We ran PBE0-D3(BJ)//ωB97X-D3(BJ) on the reaction MoSF2(g) + e⁻ → MoF2⁺(g) + S(g) + 2e⁻ (remark: not checked against measurements) and found that its thermochemical onset at 0 K is 13.36 eV.
When an In atom (with a share of the trapped electrons; neighbours O at 2.13, 2.23, 2.25 and 2.27 Å; nearest metal Zn at 2.78 Å; 1.54 Å from the defect) at an O vacancy holding one H (charge -1; as H on metal; the missing O was bonded to 2 In and 2 Ga; nearest metals In at 1.5 Å, Zn at 1.7 Å, In at 2.3 Å, Ga at 2.8 Å and Ga at 3.7 Å) in amorphous phase of In-Ga-Zn-O with 4:2:3 cation stoichiometry is calculated with LAK on r2SCAN geometries (remark: such values missed their lab check, which had only other elements; a learned potential made the glass; metals trap two of the electrons, and in HSE06 such forms are almost never as stable as charge +1), the QCC C_Q for In-115 is 247 MHz and the EFG tensor asymmetry is 0.07.
We ran harmonic transition-state theory on optB88-vdW//rev-vdW-DF2 on HBr decomposition (HBr* → Br* + H*) over N-modified Mo(110) with 8.0 N adatoms per nm² (supercell area of 1.12 nm²) (remark: the same calculation in rev-vdW-DF2 missed its lab check on clean surfaces' barriers; the layer rearranges into a higher form than its reference, and a lower one may exist; the barrier may be far too high, as the top wasn't joined to the reactant; any barrier to entering the layer is left out; no saddle, as the path falls straight to the products) and found that its decadic logarithm of the reactive sticking coefficient at 300 °C in the absence of blocking by the layer is -3.1.
We ran r2SCAN+rVV10//rev-vdW-DF2 on C2H2 adsorbed on Sc/Si-terminated ScSi(010) (axes c < a < b) (remark: the same calculation in rev-vdW-DF2 missed its lab check on binding energies; the program warned about an electronic state) and found that its harmonic Gibbs free energy of adsorption at 10 Pa and 200 °C is -0.96 eV, its harmonic Gibbs free energy of adsorption at 10 Pa and 300 °C is -0.70 eV and its harmonic Gibbs free energy of adsorption at 10 Pa and 400 °C is -0.44 eV.
We ran r2SCAN + transition-state theory with r2SCAN vibrations on nickel silicide (Ni2Si) [No. 62] (off-stoichiometric, +0.2 at.% Si) (remark: this method missed its lab check on diffusion in compounds; a lower path may exist) and found that its E_a of the formula-unit net-transport diffusivity (not tracer) at 300 °C, ∥ c is 1.11 eV, its log10 of the mass-transport (not tracer) diffusion coefficient of whole formula units in cm²/s at 100 °C along the c axis is -23.2, its log10 of the mass-transport (not tracer) diffusion coefficient of whole formula units in cm²/s at 300 °C along the c axis is -17.3, its log10 of the mass-transport (not tracer) diffusion coefficient of whole formula units in cm²/s at 400 °C along the c axis is -15.9, its D_0 for net transport of whole formula units (not tracer), ∥ c is 3e-08 cm²/s and its pressure-derived activation volume V_a of the formula-unit mass-transport diffusivity (non-tracer), along [001] is -0.79 atomic volumes.
We ran transition-state theory on rev-vdW-DF2//r2SCAN+rVV10 on the reaction O-H* + MoO2Br2 → O-MoO2Br* + HBr on TiN(111), with a full layer of O in the places of the next N, and H on one O in three (0.93 nm² cell, gas at 10 Pa) (remark: this method missed its lab check on sticking probabilities; a structure isn't fully relaxed; crowded by its periodic images; the adsorbed molecule is an ion; the path was followed in a higher electronic state) and found that its log10 of the net rate per site in s⁻¹ at 150 °C, ignoring competing reactions is 0.6, its log10 of the net rate per site in s⁻¹ at 250 °C, ignoring competing reactions is 0.2, its log10 of the net rate per site in s⁻¹ at 350 °C, ignoring competing reactions is 0.0 and its log10 of the net rate per site in s⁻¹ at 450 °C, ignoring competing reactions is -0.1.
We ran DFT (r2SCAN) on LaOsSi3 [I4mm] (r2SCAN structure) and found that its Fermi velocity averaged over the Fermi surface is 6.12 ×10⁵ m/s.
When Ba3Hg10In [Immm] (r2SCAN structure, axes a < b < c) is calculated with r2SCAN + Boltzmann transport with a constant mean free path (remark: this method missed its lab check; the bands' parts of the mean Hall coefficient nearly cancel, so unequal scattering could change even its sign), the 1/(e·abs(mean R_H)) at 295 K is 11.0 ×10²² cm⁻³ and the ratio of Hall mobility to mean free path (in nm) at 295 K is 0.202 cm² V⁻¹ s⁻¹.
We ran rev-vdW-DF2//r2SCAN+rVV10 on the reaction [I]* + Ru(EtCp)2 → EtCp* + [I]Ru(EtCp) (Ru(EtCp)2 = bis(ethylcyclopentadienyl)ruthenium) at a full inhibitor layer of iodoethane (bound by EtI → C2H5* + I*; 2.7 per nm²), less one molecule per cell, on bare copper(111) (surface cell area 1.48 nm²) (remark: not checked against measurements) and found that its reaction energy between isolated reactants and isolated products is 2.58 eV.
We ran rev-vdW-DF2 on the reaction Co(iPr-amd)2(g) + 2 SiH4(g) → CoSi2(s) + 2 CH3CCH(g) + 4 CH3CN(g) + C2H4(g) + 9 H2(g) (iPr-amd: N,N'-diisopropylacetamidinate) (remark: this method missed its lab check, putting depositions too far uphill) and found that its ΔE_el for the reaction is 8.59 eV, its Δ_rG at 200 °C, p_i = 1 bar for every gas is -2.19 eV, its Δ_rG at 300 °C, p_i = 1 bar for every gas is -4.06 eV and its Δ_rG at 400 °C, p_i = 1 bar for every gas is -5.94 eV.
When the reaction F* + BuSH → SBu* + HF (BuSH = butanethiol) on amorphous HfO2 with 6.7 F per nm² (1.19 nm² cell, gas at 10 Pa) is calculated with transition-state theory on ωB97M-V//r2SCAN+rVV10 (remark: r2SCAN+rVV10 missed its lab check on sticking probabilities; includes a rearrangement of the surface; one patch of a glass that a learned potential made; the slab has a lower form), the k_B T² d ln k/dT for the reaction from the adsorbed state at 250 °C is 1.36 eV and the log10(k/s⁻¹) from the adsorbed state at 250 °C is -0.4.
When W-doped Σ9 (221)[1-10] symmetric tilt grain boundary of fcc Rh (replacing the least crowded rhodium atom, one solute atom for every 0.87 nm²) is calculated with DFT (r2SCAN) (remark: this method missed its lab check), the dopant or impurity segregation energy, bulk Rh substitutional site as zero (negative if trapped) is 0.19 eV.
When the reaction O-H* + MoF6 → O-MoF5* + HF at a full inhibitor layer of butylphosphonic acid (bound by BuPO3H2 + OH* → PC4H10O3* + H2O; 5.4 per nm²) on amorphous Al2O3 with 7.2 OH per nm² (1.11 nm² cell, gas at 10 Pa) is calculated with transition-state theory on optB88-vdW//r2SCAN+rVV10 (remark: not checked against measurements; from a constrained structure, not a true saddle; one patch of a glass that a learned potential made; the final products' energy is unknown; the reference layer relaxed to a lower form; the slab has a lower form; with estimated vibrations), the log10 of the net rate per site in s⁻¹ at 250 °C, ignoring competing reactions is -48.8, the log10 of the net rate per site in s⁻¹ at 400 °C, ignoring competing reactions is -38.2 and the log10 of the net rate per site in s⁻¹ at 550 °C, ignoring competing reactions is -31.4.
We ran r2SCAN on r2SCAN+rVV10 geometries on a C atom (in CH3; bonded to 3 H, and to 3 W of the surface) of reacted SiMe2(NMe2)2 (split into C5H15N2Si (on W) and CH3 (on W)) on clean (110) surface of tungsten (adsorbed at a surface density of 0.88 × 10¹⁴ per cm²) (remark: other products may be lower) and found that its C Bader charge (ground state) is -0.56 e, its final-state partial charge on C from Bader analysis, including the charge of the core hole is -1.29 e and its Bader electrons gained by the adsorbate upon core-hole creation (overestimates the charge transfer) is 0.63.
We ran ωB97M-V/C-PCM//B3LYP-D4 on hydrolysis of the Ge–Si bond in the SiGe cluster model GeH(SiH3)2-SiH3 by H2O in aqueous solution (3 additional explicit water molecules, pure water, direct pathway without an adduct) (remark: this method missed its lab check; the change with temperature is unreliable; ωB97M-V's barriers for Ge and SiGe are far above those from measured etch rates) and found that its log10 of the Eyring rate constant per bond (s⁻¹) in pure water at 80 °C is -20.3 and its log10 of the Eyring rate constant per bond (s⁻¹) in pure water at 160 °C is -15.5.
When an In atom (bonded to 6 O; to 5 O without the defect; 3.98 Å from the defect) at an O vacancy (charge +2; the missing O was bonded to 2 Ga and 1 Zn; nearest metals Ga at 2.1 Å, Ga at 2.7 Å, Zn at 2.7 Å, Ga at 3.4 Å and Zn at 3.9 Å) in amorphous InGaZnO4 (cooled at 270 K/ps) is calculated with DFT (r2SCAN) (remark: such values missed their lab check, which had only other elements; a learned potential made the glass), the QCC C_Q for In-115 is -230 MHz and the EFG tensor asymmetry is 0.54.
We ran rev-vdW-DF2 on the band of the rock of CH2 bonded to C and three Ru (one mode per cell) at the reacting site before the step Et* + H* → C2H6 (earlier: C2H6 dissociates at a bond to H) on clean (0001) surface of ruthenium (1.0 nm² surface cell) (remark: not checked against measurements) and found that its I_IR per cell (E ⊥ surface) is 0.2 km/mol.
We ran ωB97M-V//ωB97X-D3(BJ) on the gas-phase dissociation VO(OMe)⁻ → VO⁻ + OCH3 (remark: not checked against measurements) and found that its ΔE_diss(0 K) is 4.09 eV.
When SiBr4 adsorbed on bare Si(100), with buckled dimers (p(2×2)) (coverage 0.85 per nm², intact) is calculated with HSE06-D3//r2SCAN+rVV10 (remark: the same calculation in r2SCAN+rVV10 missed its lab check; at best metastable, as a reacted form is lower in r2SCAN+rVV10), the adsorbate binding energy E_b (more negative = stronger binding) is -0.80 eV.
When an isolated neutral B–K atom pair (lowest-energy state found, zero impact parameter, as a function of c.m. collision energy) is calculated with scalar-relativistic PBE0 (remark: not checked against measurements), the r_min(E = 1000 eV) is 0.2992 Å and the r_min(E = 3000 eV) is 0.1717 Å.
We ran DFT (r2SCAN) on the Ti adatom on FeB-structured TiSi(010) with mixed Si–Ti termination (ideal bulk termination) (remark: not checked against measurements; its lowest form is Ti on Si's site plus Si adatom; uses lower magnetic states in which it wasn't relaxed; this ideal face wouldn't be stable in equilibrium) and found that its effective formation energy at 300 °C relative to the stoichiometric bulk crystal is 1.00 eV.
When In-doped, O-deficient tetragonal HfO2 (P42/nmc) with In on 6.25% of cation sites and compensating vacancies on 1.56% of O sites (in-plane cell vectors of the polar phase's (111) plane scaled by -2% biaxial strain, own orientation of lowest energy, one special quasi-random Hf30In2O63 cell) is calculated with DFT (LDA) (remark: not checked against measurements; the tetragonal cell is distorted, and is tetragonal only on average), the calculated bandgap energy (counting any defect levels) is 3.87 eV.
When the reaction Si-O + HF → Si-F + H-O of one molecule with one Si-O bond in Si27C18O45H54 model of organosilicate glass (SiCOH) with a methyl-to-silicon ratio of 2:3 (one bond chosen as representative, 1.63 Å long, coordination 3 O + 1 C at the attacked Si and 2 Si at the leaving O, angle at that O 145°) is calculated with PBE0-D3(BJ) on r2SCAN+rVV10 geometries (remark: not checked against measurements; the glass is a bond-switching model), the E(pre-reaction complex) − E(empty glass) − E(free molecule) is -0.32 eV.
When C on N's site next to Si on N's site in β-Si3N4 [P63/m] (charge 0, on the N site with 3 Si at 1.73 Å, atom: Si with 1 C at 1.93 Å and 3 Si at 2.17 Å, part of the defect) is calculated with r2SCAN ΔSCF (remark: such values missed their lab check; the frozen core may make Si's shifts 10 to 20% too large), the Si 2p XPS chemical shift relative to the defect-free host is -3.73 eV, the Si 2p BE shift due to initial-state effects, relative to the perfect lattice is -3.08 eV and the final-state contribution to the Si 2p core-level shift relative to the perfect crystal is -0.65 eV.
We ran ωB97M-V//ωB97X-D3(BJ) on the gas-phase dissociative ionization e⁻ + MoO2Cl(NEtMe) → MoO2Cl + NEtMe⁺ (rearranged) + 2 e⁻ (remark: not checked against measurements) and found that its thermochemical onset at 0 K is 8.73 eV.
When interstitial C in rhombohedral YOF [R-3m] is calculated with hybrid DFT (HSE06) (remark: a lower state may be missing; this method missed its lab check on levels), the zero-phonon line for hole capture in charge state +1 is 3.32 eV, the Franck–Condon shift for hole capture at charge +1 is 1.67 eV, the average phonon energy ⟨ħω⟩ for hole trapping at a defect of charge +1 is 81 meV, the lower bound on the HR factor for hole capture at charge +1 is 20.6, the classical barrier for nonradiative hole capture in charge state +1 is 0.41 eV and the peak photon energy emitted if hole capture by the +1 charge state is radiative is 1.66 eV.
We ran r2SCAN+rVV10 on a polar o-phase (Pca21) Hf0.5Zr0.5O2 (001) film with 6 layers of metal ions and vacuum on both sides (polar axis c, Hf and Zr in alternate planes, with 1 × (3 O replaced by 2 N) on each face per 26 Å² cell, faces named by its polarization as cut) (remark: not checked against measurements; the film left that phase as it relaxed, and what it became depends on the search) and found that its average M–N_4c bond length on the positive polar face is 2.16 Å, its mean net Bader charge of N coordinated to 4 metal atoms at the positive polar face is -1.73 e, its average M–O_2c bond length on the positive polar face is 2.02 Å and its mean net Bader charge of O coordinated to 2 metal atoms at the positive polar face is -1.30 e.
We ran optB88-vdW//rev-vdW-DF2 on cyclo[C(CH2CH3)(SiH2)CHCHCHCH]* → EtCp* + SiH2* on Si-terminated NiSi2(111) (remark: not checked against measurements) and found that its ΔE_r (each adsorbed species calculated separately) is -0.04 eV.
When Zn-O bond cleavage in Zn(OH)(H2O)2-OSn(OH)3 (a cluster model for In, Ga, Zn or Sn oxides such as IGZO or ITO) by aqueous H3PO4 (3 added explicit waters, c(etchant) = 1 mol/L, via initial addition of the new group to the metal) is calculated with ωB97M-V/C-PCM//B3LYP-D4 (remark: this method missed its lab check; the change with temperature is unreliable; the metal has fewer neighbors than in many solids, so may react far more easily than its film; the metal may hold too few waters; ωB97M-V's barriers on metals are below measured ones; forms with a further bridge, which can be much lower, were left out), the log10(k_Eyring/s⁻¹) per bond at 80 °C with 1 mol/L etchant is 9.8 and the log10(k_Eyring/s⁻¹) per bond at 160 °C with 1 mol/L etchant is 10.4.
When *Al(CH3)2 + *TaI5 → *Al(CH3)2I + *TaI4 on Al-terminated Al3Ta(110) is calculated with harmonic transition-state theory on r2SCAN+rVV10//rev-vdW-DF2 (remark: the same calculation in rev-vdW-DF2 missed its lab check on barriers; further bonds break past the saddle), the log10 of the reverse rate constant in s⁻¹ at 300 °C, per site at unit coverages is -0.4.
We ran DFT (r2SCAN) on a freestanding 1.78 nm thick membrane with (111) surface orientation, made of Ir [No. 225] (8 layers of atoms, upper face decorated with ordered fluorine adatoms (7.8 nm⁻²), J ∥ [10-1], T = 300 K, decomposed by projected weight in spheres around the atoms) and found that its G_ads/G_total (ballistic, adsorbed F) is 1.0 %, its fraction of the ballistic conductance carried by layer 1 from the top is 13.2 %, its fraction of the ballistic conductance carried by layer 2 from the top is 11.7 %, its fraction of the ballistic conductance carried by layer 3 from the top is 10.9 %, its fraction of the ballistic conductance carried by layer 4 from the top is 11.5 % and its fraction of the ballistic conductance carried by layer 5 from the top is 11.2 %.
When an O atom (bonded to 2 In and 2 Zn; 2.80 Å from the defect) at an O vacancy (charge +2; the missing O was bonded to 1 In, 1 Ga and 2 Zn; nearest metals Zn at 2.4 Å, Zn at 2.4 Å, Ga at 2.6 Å, Zn at 3.3 Å and Ga at 3.4 Å) in amorphous phase of In-Ga-Zn-O with 1:1:2 cation stoichiometry is calculated with DFT (r2SCAN) (remark: not checked against measurements; a learned potential made the glass; includes a lasting rearrangement of the glass; without the cell's charged background, about 0.2 eV higher per unit of positive charge; with the core hole its sign may differ), the O 1s BE shift (initial state only) vs. mean O BE of the defect-free film is 0.31 eV and the initial-state oxygen 1s core-electron binding energy minus that of the same atom without the defect is -0.19 eV.